First-principles data

| Crystal | System | Functional | Remark | Result |
|---|---|---|---|---|
| gas-phase ion-pair formation e⁻ + Cu(acac)(CO) → Cu(acac)⁻ + CO⁺ + e⁻ | acac: acetylacetonato | ωB97M-V//ωB97X-D3(BJ) | not checked against measurements | E_th (thermochemical, 0 K) 15.32 eV |
| atomic Br on bare alpha-Al2O3(0001) | coverage of 0.73 nm⁻² | RPBE-D3//r2SCAN+rVV10 | not checked against measurements | E_ad (negative values indicate attraction to the surface) -1.44 eV; adsorption energy E_ads, with ½ E(Br2) as the adsorbate reference -0.32 eV |